Calculated properties

r2SCAN predicts that the (01-18) surface of InAsTe3 [R3m] has a γ_surf of 0.18 J/m².
r2SCAN+D4 predicts that HgC4N2H14Cl4 [P21/c] has a magnetization M of 0.00 μ_B/atom.
r2SCAN gives the (10-10) Ti6ON surface [P-31c] a γ_surf of 2.15 J/m².
B3LYP gives Zn16O15S [Cm] a magnetization M of 0.00 μ_B/atom.
r2SCAN+U gives Ca7Ce8Re8CdH48 [F-43m] (remark: the magnetic order is undecided) a magnetization M of 0.11 μ_B/atom.
r2SCAN gives GaAl2P3 [Cc] an enthalpy of formation of -0.67 eV atom⁻¹.
HSE06 gives GeSiS3 [P21/c] a computed band-gap energy of 2.89 eV.
PBEsol gives the (112) TaW3B4 surface [Pmm2] a γ_surf of 3.21 J/m².
r2SCAN predicts that Ag8Cd15Al8ReO32 [P1] (remark: the magnetic order is undecided) has a maximum magnetic moment on an individual atom of 1.30 μ_B, a volume magnetization μ_0M of 0.04 T and an energy advantage of parallel spin alignment over the best alternative arrangement of 0.0 meV per magnetic atom.
r2SCAN+U predicts that MnSnF4 [P-1] has a bulk elastic modulus of 25 GPa.
r2SCAN gives HfZr [P4/mmm] a bulk elastic modulus of 96 GPa.
r2SCAN gives Y5Co2Au [I4/mcm] a cell volume per atom of 23.9 Å3/atom.
r2SCAN gives the (010) Cs8Hg7MnH8F48 surface [Cm] a γ_surf of 0.17 J/m².
r2SCAN gives Tm4HfN5 [I4/m] a shear modulus of 160 GPa and a Young's modulus E of 382 GPa.
r2SCAN+rVV10 gives the (10-14) Na2Ba2Mg15 surface [R-3m] a γ_surf of 0.77 J/m².
r2SCAN predicts that the (001) PrIrAl4Si2 surface [P4/mmm] has a work function φ of 3.35 eV.
r2SCAN gives GdPtIn2 [Cmcm] (remark: the magnetic order is undecided) a maximum magnetic moment on an individual atom of 7.12 μ_B, a volume magnetization μ_0M of 0.95 T, an unsigned degree of spin polarisation at E_F of 34 % and an energy advantage of parallel spin alignment over the best alternative arrangement of 2 meV per magnetic atom.
r2SCAN+U gives Mg11Mn2O13 [Immm] a cell volume per atom of 9.6 Å3/atom.
r2SCAN gives Cu16Zn7NiSn8S32 [P1] a cell volume per atom of 19.8 Å3/atom.
r2SCAN gives Hf3GeN [Cmcm] a bulk elastic modulus of 181 GPa.
r2SCANh gives NaBa7Ta16O48 [P-31m] a ρ of 6.93 g cm⁻³ and a ΔE vs. competing phases of 54 meV/atom.
r2SCAN gives the (21-34) AgInSe2 surface [R-3m] a γ_surf of 0.31 J/m².
PBEsol gives the (10-10) Ti2ZnN MAX phase surface a work function φ of 3.55 eV.
optB88-vdW gives LiLaSb [P4/nmm] a cell volume per atom of 25.9 Å3/atom.